Relaxed structures from a DFT study of interstitial H near the interface of SiO2 on the polar faces of Al0.25Ga0.75N

They can include metastable forms and reference structures, such as a clean host or a free molecule. Learned potentials proposed many of the starting structures, and made any amorphous part.

A periodic cell (Al40Ga118H13N150O146Si66, charge -1), relaxed in HSE06:
533
Lattice="11.0371 11.4701 0 -11.9201 11.4701 0 0.8757 -0.6175 24.9292" pbc="T T T"
N 2.296 8.839 0.422
N -2.991 7.181 0.493
N -9.18 8.84 0.461
N -3.43 18.649 0.496
N -6.856 11.067 0.609
N 4.632 11.082 0.561
N -2.078 4.157 0.685
N 3.295 5.717 0.695
N 0.139 6.437 0.675
N -6.059 7.934 0.704
N 5.42 7.932 0.665
N -2.515 15.622 0.688
N -5.667 16.345 0.716
N 2.85 17.187 0.733
N -0.284 17.914 0.723
N 5.795 16.363 0.755
N -1.104 1.135 0.95
N 1.045 3.4 0.871
N -0.71 9.561 0.862
N -3.69 10.318 0.86
N 7.78 10.315 0.858
N -10.037 11.886 0.884
N 1.445 11.865 0.877
N -1.546 12.598 0.947
N -4.692 13.369 0.881
N 6.784 13.376 0.877
N 0.594 14.855 0.866
N -1.164 21.034 0.861
N -7.792 14.175 0.973
N 3.691 14.165 0.959
Ga 1.903 7.025 1.236
Ga -1.184 7.71 1.235
Ga -7.388 9.303 1.23
Ga 4.098 9.316 1.184
Ga -1.636 19.182 1.247
Ga -0.324 4.7 1.342
Ga -3.45 5.407 1.254
Al 5.031 6.159 1.346
Ga -4.26 8.51 1.319
Ga 7.193 8.504 1.336
Al 1.073 10.042 1.324
Al -10.427 10.068 1.296
Ga -8.175 12.329 1.334
Ga 3.308 12.314 1.316
Ga -0.766 16.162 1.348
Ga -3.891 16.873 1.252
Ga 1.476 18.504 1.279
Ga -2.467 2.396 1.416
Al 9.482 10.853 1.45
Ga -5.123 11.554 1.366
Ga 6.35 11.554 1.356
Ga -2.905 13.861 1.418
Ga 2.346 15.44 1.437
Al 4.576 17.643 1.386
Al 0.596 1.663 1.475
Ga 2.795 4.004 1.467
Al -1.983 10.847 1.451
Al 0.159 13.111 1.471
Ga -6.01 14.642 1.504
Ga 5.466 14.638 1.509
N 4.124 9.312 3.135
N -3.448 5.451 3.243
N 5.07 6.156 3.206
N 1.884 6.99 3.176
N -1.223 7.722 3.212
N -7.376 9.233 3.23
N 1.138 9.949 3.232
N -3.867 16.911 3.24
N -1.657 19.191 3.223
N 0.659 21.458 3.212
N 0.631 1.655 3.336
N -0.323 4.684 3.286
N -4.325 8.485 3.264
N 7.113 8.472 3.278
N -2.024 10.786 3.321
N 9.436 10.793 3.32
N -5.141 11.553 3.313
N 6.341 11.572 3.304
N -8.192 12.339 3.302
N 3.284 12.343 3.288
N 0.195 13.103 3.332
N -0.745 16.157 3.292
N 4.561 17.692 3.285
N 1.526 18.488 3.264
N 2.82 4.052 3.393
N -2.939 13.871 3.36
N 8.531 13.879 3.357
N -6 14.662 3.415
N 5.467 14.68 3.42
N 2.366 15.474 3.368
Ga 1.048 3.462 3.949
Ga -2.089 4.21 3.926
Al 3.298 5.889 3.941
Ga 0.151 6.479 3.856
Ga -2.97 7.223 3.894
Al 5.287 7.947 3.895
Al -6.059 7.992 3.868
Al 2.488 8.657 3.909
Ga -0.668 9.49 3.864
Ga -3.811 10.271 3.919
Ga 7.638 10.255 3.916
Ga -6.906 11.029 3.923
Ga 4.576 11.032 3.898
Ga -9.969 11.807 3.882
Ga 1.521 11.769 3.88
Ga -1.588 12.587 3.93
Ga 9.883 12.596 3.928
Ga 3.678 14.129 3.949
Ga 0.592 14.899 3.947
Ga -2.523 15.679 3.927
Al -5.588 16.437 3.904
Al 5.877 16.448 3.922
Al 2.817 17.223 3.913
Ga -0.286 17.953 3.876
Ga -3.438 18.697 3.894
Al 1.939 20.233 3.888
Ga -1.146 20.971 3.864
Ga -4.706 13.34 3.972
Ga 6.77 13.345 3.97
Ga -7.802 14.16 3.952
H 3.697 7.502 4.505
N 0.187 6.453 5.846
N -2.958 7.246 5.848
N -6.064 8.026 5.78
N 5.458 8.039 5.831
N -0.711 9.514 5.815
N -9.982 11.81 5.828
N 1.495 11.816 5.829
N -5.593 16.444 5.811
N 5.883 16.445 5.818
N 2.792 17.227 5.816
N 1.962 20.209 5.815
N -1.145 20.983 5.813
N 0.991 3.441 5.883
N -2.039 4.216 5.874
N 3.224 5.721 5.869
N 2.378 8.762 5.87
N -3.858 10.308 5.876
N 7.628 10.313 5.877
N -6.88 11.007 5.888
N 4.598 11.006 5.877
N -1.601 12.583 5.867
N 9.877 12.584 5.864
N -4.728 13.309 5.908
N 6.749 13.311 5.907
N -7.803 14.114 5.894
N 3.672 14.12 5.89
N 0.554 14.916 5.879
N -2.478 15.685 5.875
N -0.253 17.921 5.852
N -3.39 18.715 5.851
Al -0.293 4.699 6.447
Al 1.934 6.983 6.434
Ga -1.171 7.742 6.45
Al -7.336 9.254 6.446
Ga -2.048 10.78 6.442
Ga 9.429 10.784 6.439
Al -0.738 16.167 6.449
Al 1.486 18.452 6.419
Ga 0.612 21.503 6.448
Ga 0.614 1.626 6.463
Ga 2.778 3.949 6.464
Ga -3.399 5.465 6.513
Ga 5.007 6.255 6.501
Ga -4.303 8.507 6.492
Ga 7.189 8.51 6.506
Al 4.144 9.247 6.456
Ga 1.049 10.037 6.457
Al -5.155 11.558 6.48
Al 6.321 11.553 6.476
Ga -8.219 12.312 6.474
Ga 3.259 12.305 6.471
Ga 0.176 13.093 6.465
Ga -2.938 13.868 6.452
Ga 8.54 13.869 6.452
Ga -6.024 14.663 6.483
Ga 5.455 14.657 6.484
Ga 2.339 15.428 6.452
Ga -3.845 16.936 6.511
Ga 4.57 17.718 6.497
Ga -1.617 19.212 6.452
N -0.298 4.665 8.335
N 1.925 6.958 8.347
N -0.738 16.137 8.335
N 1.489 18.43 8.325
N 0.646 1.577 8.411
N 2.807 3.907 8.405
N -1.207 7.769 8.401
N -7.3 9.228 8.361
N 4.181 9.234 8.375
N 1.055 10.1 8.432
N -2.045 10.768 8.381
N 9.437 10.768 8.38
N -5.162 11.577 8.377
N 6.318 11.577 8.376
N -8.248 12.351 8.434
N 3.23 12.354 8.432
N 0.205 13.051 8.412
N -2.944 13.855 8.373
N 8.534 13.855 8.372
N -6.055 14.698 8.443
N 5.423 14.698 8.441
N 2.368 15.389 8.388
N -1.643 19.238 8.402
N 0.623 21.561 8.416
N -3.445 5.443 8.467
N 5.064 6.244 8.506
N -4.347 8.481 8.459
N 7.144 8.483 8.477
N -3.885 16.913 8.469
N 4.62 17.715 8.493
Ga 0.11 6.461 8.931
Ga 2.38 8.767 8.899
Al -7.803 14.144 8.938
Al 3.675 14.145 8.931
Ga -0.326 17.932 8.929
Ga 1.941 20.231 8.903
Ga 1.03 3.388 9.031
Ga -2.064 4.164 9.01
Ga 3.281 5.676 9.021
Ga -3.823 10.282 8.992
Ga 7.657 10.283 8.997
Ga -6.917 11.037 9.014
Ga 4.562 11.039 9.017
Al -9.969 11.839 9.028
Al 1.509 11.841 9.033
Ga -1.612 12.572 8.962
Ga 9.866 12.571 8.961
Ga -4.714 13.38 9.014
Ga 6.765 13.378 9.013
Ga 0.59 14.861 9.027
Ga -2.507 15.636 9.01
Ga 2.837 17.152 9.022
Ga -2.967 7.238 9.097
Al -6.056 8.006 9.144
Al 5.427 8.006 9.146
Ga -0.708 9.535 9.064
Al -5.6 16.422 9.134
Al 5.879 16.42 9.13
Ga -3.406 18.708 9.104
Ga -1.149 21.005 9.059
N 2.357 8.691 10.842
N -7.832 14.188 10.778
N 3.643 14.192 10.772
N 1.916 20.158 10.842
N -2.046 4.104 10.923
N 0.15 6.486 10.857
N -3.788 10.29 10.911
N 7.691 10.293 10.916
N -1.622 12.585 10.867
N 9.856 12.585 10.866
N -2.487 15.574 10.923
N -0.287 17.956 10.854
N 0.989 3.306 10.978
N 3.204 5.719 11.012
N -2.947 7.239 11.038
N -6.949 11.016 11.006
N 4.53 11.02 11.01
N -9.938 11.852 10.982
N 1.542 11.856 10.987
N -4.665 13.381 10.964
N 6.813 13.383 10.963
N 0.55 14.779 10.974
N 2.762 17.192 11.008
N -3.384 18.709 11.046
Al 1.876 6.952 11.136
N -6.137 8.076 11.137
N 5.343 8.077 11.142
N -0.661 9.575 11.066
N -5.605 16.398 11.1
N 5.872 16.4 11.094
N -1.101 21.045 11.061
Al 1.434 18.421 11.153
Al 0.543 1.538 11.542
Ga -0.282 4.672 11.513
Ga -10.315 10.044 11.528
Ga 1.165 10.044 11.528
Ga -2.049 10.83 11.522
Ga 9.43 10.832 11.523
Ga -5.129 11.582 11.509
Ga 6.349 11.583 11.513
Ga -8.13 12.456 11.457
Ga 3.35 12.46 11.461
Al 0.103 13.01 11.542
Al -2.899 13.837 11.539
Al 8.58 13.837 11.539
Ga -0.723 16.142 11.511
Ga 2.747 3.889 11.642
Ga -6.097 14.548 11.576
Ga 5.379 14.549 11.569
Ga 2.305 15.359 11.64
Ga -3.318 5.404 11.656
Ga -1.149 7.734 11.729
Ga -4.261 8.54 11.673
Ga 7.217 8.541 11.676
Al -7.539 9.329 11.653
Al 3.94 9.329 11.652
Ga -3.76 16.874 11.66
Ga -1.589 19.205 11.729
Ga 4.971 6.216 11.793
Ga 4.531 17.686 11.79
O -6.818 13.48 13.039
O 4.652 13.479 13.033
O -8.76 9.701 13.109
O 2.715 9.704 13.11
O 0.234 0.943 13.157
H 2.798 3.772 13.166
H -0.948 7.849 13.249
O -0.206 12.425 13.16
O -2.606 13.606 13.231
O 8.876 13.605 13.231
H 2.359 15.252 13.164
O -0.538 16.616 13.248
H -1.366 19.322 13.246
O -0.098 5.143 13.25
O -4.986 11.394 13.278
O 6.494 11.4 13.283
O -2.783 5.255 13.374
O -3.949 8.918 13.44
O 7.529 8.921 13.444
O -3.224 16.724 13.377
O 4.98 6.063 13.625
O 4.535 17.531 13.621
O -2.395 11.044 13.713
O 9.082 11.044 13.719
Si -1.622 12.554 13.935
Si 9.858 12.552 13.936
Si -3.976 10.41 14.022
Si 7.5 10.413 14.027
Si -1.395 5.236 14.182
Si -1.835 16.707 14.183
Si -6.697 13.75 14.646
Si 4.776 13.748 14.641
O 3.284 7.693 14.694
Si -8.458 9.274 14.693
Si 3.015 9.271 14.692
O 2.848 19.166 14.695
O -5.53 14.895 14.797
O 5.945 14.89 14.793
O -7.088 10.061 14.944
O 4.39 10.052 14.945
Si 4.153 6.35 14.974
Si 3.71 17.819 14.972
O 3.3 14.177 15.148
O -1.303 4.002 15.218
O 3.015 5.215 15.238
O -1.387 6.545 15.172
O -8.174 14.174 15.155
O -1.744 15.472 15.217
O 2.568 16.687 15.234
O -1.824 18.016 15.173
O -0.839 1.458 15.469
O -4.543 10.477 15.547
O -1.286 12.927 15.47
O 6.93 10.48 15.551
O -6.282 12.494 15.562
O 5.184 12.491 15.557
O 1.17 3.225 15.681
O 0.727 14.693 15.679
Si 2.703 3.739 15.82
O -9.602 9.553 15.806
O 1.87 9.551 15.804
Si 2.258 15.21 15.817
O -3.717 5.574 15.907
Si -6.082 10.926 15.86
Si 5.388 10.925 15.86
O -4.156 17.048 15.909
Si -0.396 2.946 15.997
Si -0.84 14.414 15.997
Si -4.782 15.535 16.088
Si 6.694 15.53 16.085
O -6.412 6.542 16.337
O 5.067 6.547 16.341
Si -2.525 6.655 16.293
Si -2.963 18.128 16.294
O -2.841 8.249 16.532
O 8.644 8.252 16.529
O -0.568 9.647 16.651
O -3.761 14.47 16.744
O 7.717 14.467 16.741
O -1.001 21.12 16.652
Si 0.964 9.392 17.153
O -5.965 15.721 17.183
O 5.511 15.716 17.18
Si 0.529 20.864 17.156
O 2.982 3.787 17.389
Si -2.011 9.381 17.359
Si 9.474 9.382 17.358
O -6.539 10.582 17.363
O 4.923 10.587 17.362
O 2.539 15.258 17.385
O -0.835 3.042 17.565
O -2.88 10.725 17.644
O 8.609 10.729 17.639
O -1.276 14.512 17.566
Si 5.605 5.748 17.68
O -2.002 6.167 17.745
Si 5.163 17.214 17.676
O -2.442 17.641 17.747
O 1.077 7.939 17.912
O 0.641 19.41 17.913
Si -2.386 2.953 18.074
Si -2.827 14.425 18.077
O -10.039 10.54 18.222
O 1.43 10.542 18.216
O -4.547 6.263 18.503
O 6.934 6.266 18.507
Si 3.134 4.607 18.748
O 4.397 5.626 18.735
Si 2.692 16.076 18.745
O 3.955 17.095 18.731
Si -3.034 5.765 18.927
O -1.602 8.903 18.854
Si -6.529 11.021 18.916
Si 4.949 11.018 18.917
O -3.013 13.047 18.875
O 8.463 13.047 18.874
Si -3.473 17.238 18.93
O -2.041 20.373 18.853
O 1.833 5.542 18.965
Si -3.439 11.504 18.974
Si 8.043 11.502 18.969
O 1.392 17.013 18.964
O -2.873 4.153 19.064
O -7.426 12.363 19.107
O 4.058 12.363 19.122
O -3.312 15.626 19.066
O -5.01 11.42 19.206
O 6.472 11.409 19.193
Si 1.388 7.066 19.271
Si 0.951 18.537 19.272
Si -10.227 11.091 19.749
Si 1.249 11.093 19.743
O 3.389 3.426 19.808
O -7.02 9.736 19.794
O 4.462 9.73 19.791
O 2.947 14.897 19.805
O 2.111 1.167 19.96
O 2.62 7.808 19.999
O 1.666 12.64 19.952
O 2.185 19.277 20.001
Si -8.329 13.319 20.075
Si 3.145 13.32 20.078
Si -1.514 9.834 20.186
Si 9.965 9.834 20.185
O -0.282 10.864 20.167
O 11.198 10.865 20.165
O -2.558 6.485 20.284
O 0.107 6.886 20.27
O -2.808 10.777 20.278
O 8.672 10.777 20.274
O -2.992 17.956 20.288
O -0.327 18.361 20.274
Si -8.201 9.101 20.716
Si 3.277 9.101 20.711
O -9.335 10.249 20.794
O 2.148 10.254 20.782
Si -1.282 7.12 21.059
Si -1.718 18.591 21.063
O -1.418 8.712 21.322
O -1.856 20.185 21.322
O -7.571 13.352 21.493
O 3.89 13.362 21.504
O -6.141 11.209 22.116
O 5.356 11.23 22.091
O -7.841 8.652 22.238
O 3.636 8.658 22.234
O -1.385 6.464 22.567
Si -6.673 12.632 22.604
Si 4.798 12.634 22.601
O -1.811 17.937 22.571
O 6.155 8.642 23.149
O 5.361 4.188 23.213
O 1.554 7.315 23.234
O -5.335 8.643 23.188
O 4.918 15.685 23.236
O -0.007 4.277 23.268
O 2.763 4.715 23.32
O -0.435 15.757 23.297
O 1.124 18.787 23.266
O -1.269 1.914 23.392
O -2.701 4.096 23.388
O -4.079 6.265 23.41
O -5.474 13.408 23.367
O -1.697 13.389 23.385
O 5.985 13.422 23.376
O -3.127 15.564 23.369
O 2.321 16.184 23.357
O -4.507 17.732 23.386
O 1.551 0.875 23.525
O 4.697 6.606 23.518
Si 2.691 8.386 23.548
Ga 6.037 10.381 23.522
O 1.114 12.354 23.536
O -2.744 8.337 23.573
O 8.744 8.335 23.57
O 2.005 9.873 23.646
Ga -5.455 10.381 23.553
O -1.139 10.351 23.642
O -3.711 10.907 23.595
O 7.783 10.907 23.576
O 4.236 18.093 23.565
Si 2.269 19.852 23.564
Ga 1.193 5.567 23.664
Si -2.524 6.754 23.687
O -9.444 9.872 23.684
O 10.349 10.345 23.657
O -7.793 12.148 23.748
O 3.685 12.125 23.739
Ga -4.892 15.183 23.716
Ga 6.576 15.191 23.736
Ga 0.757 17.046 23.699
Si -2.959 18.222 23.687
Si -1.268 3.461 23.798
Si 4.215 5.077 23.83
Si 6.16 7.24 23.826
Si -1.703 14.932 23.8
Ga -0.193 0.592 23.902
Si -5.327 7.241 23.86
Ga -0.631 12.061 23.9
Si 3.768 16.556 23.863
Si -2.608 9.858 24.023
Si 8.873 9.853 24.023
Si -9.193 11.422 24.058
Si 2.28 11.408 24.051
H 1.962 2.764 24.778
H 0.126 9.048 24.772
H -3.851 12.72 24.787
H 7.624 12.729 24.783
H 1.496 14.211 24.772
H -0.345 20.517 24.772
H -6.844 13.601 24.889
H 4.663 13.585 24.876
